[a mean-field microkinetic model on rev-vdW-DF2 (worse than guessing on published processes)] thermal ALD of Ir on Ir(111) from Ir(MeCp)(chd), then N2H4, doses: 10 Pa for 2 s then 100 Pa for 10 s, with 5 s purges, chd: 1,3-cyclohexadiene (remark: this model missed its lab check; the model has no sink for the precursor's carbon, so any that stays limits growth; self-limited growth): net Ir deposition per ALD cycle at 400 °C = 1.8 atoms/nm²